Simulation summary

Cs2MoS4(010) surface (space group Pnma) | r2SCAN+rVV10 | surface energy γ 0.25 J/m^2
CaSbO2Cl (space group P21/m) | r2SCAN+rVV10 | computed band gap Eg 3.66 eV
ThAgPO (space group P4/nmm) | the RPA on the volume (on r2SCAN's orbitals) | equilibrium volume V0 within the random phase approximation (RPA) 17.25 A^3/atom
Hf3Al3C5 (space group P63/mmc) | r2SCAN | volume per atom 11.9 A^3/atom
MgMnAl (space group Imma) | r2SCAN | compression modulus 70 GPa
CaW3O9 (space group Cmcm) | r2SCAN | mass per unit volume 6.75 g/cm3 | decomposition energy (negative if stable) 125 meV atom⁻¹ | cohesive energy of the solid 6.36 eV atom⁻¹ | Fermi-level density of states 0.34 per eV per atom
Sc2GaAs (space group Cmcm), (010) surface | r2SCAN | surface energy γ 0.82 J/m^2
Tl3MnO6 (space group R-3) | HSE06 | computed band gap Eg 0.00 eV
MnFeGa2(100) surface (space group P4/mmm) | r2SCAN | surface energy γ 1.48 J/m^2
CaMg2Pd (space group Cmcm) | r2SCAN | volume per atom 23.1 A^3/atom
Ba2NBr (space group R-3m) | HSE06 | computed direct band gap 1.96 eV
ZnBeTe2 (space group I-42d) | the Wannier-Mott model (on r2SCAN's masses and permittivity) (remark: by the Wannier-Mott model) | computed exciton binding energy included in the optical gap 0.07 eV
LiMgSbO4 (space group Imma) | r2SCAN+rVV10 | G-modulus 66 GPa | Young's modulus 164 GPa
Ru3Al2Ge4 (space group Cmcm) | r2SCAN | compression modulus 178 GPa
Mg2Pt3Sn2 (space group R3m) | the RPA on formation and cohesion (on r2SCAN's orbitals) (remark: from white Sn) | random-phase-approximation (RPA) formation energy -0.72 eV atom⁻¹
Ti2V2Co (space group I4/mmm) | r2SCAN | mass per unit volume 6.13 g/cm3 | decomposition energy (negative if stable) 21 meV atom⁻¹ | cohesive energy of the solid 4.82 eV atom⁻¹ | Fermi-level density of states 1.08 per eV per atom
TiSnF6 (space group Fm-3m) | r2SCAN | compression modulus 56 GPa
Ta3Al2C (space group P4132) | r2SCAN | total magnetic moment per atom 0.00 μ_B/atom
perovskite LaVO3 (space group Pnma) | r2SCAN+U | mass per unit volume 6.51 g/cm3 | decomposition energy (negative if stable) -61 meV atom⁻¹
Fe7Ti5O18 (space group P1) | r2SCAN+U | total magnetic moment per atom 0.13 μ_B/atom
Y4SbTe3 (space group I4/mmm), compare: mixture | BEEF-vdW | DFT formation energy E_form (BEEF-vdW) -1.267 eV atom⁻¹ | standard deviation σ_BEEF of the formation energy E_f 0.202 eV atom⁻¹ | ensemble uncertainty of the reaction energy for formation from the competing phases 5 meV atom⁻¹ | ensemble fraction with E < E(competing-phase mixture) 1 %
MnTaOF5·4H2O (space group P21) | r2SCAN+U+rVV10 (remark: the magnetic order is undecided) | largest local moment 4.20 μ_B | magnetization 0.29 T | E(lowest non-FM order) − E(FM) -1 meV per magnetic atom
Pu3Co (space group Cmcm) | r2SCAN | compression modulus 46 GPa
Hf2NiAl8 (space group P4/mmm) | r2SCAN | computed band gap Eg 0.00 eV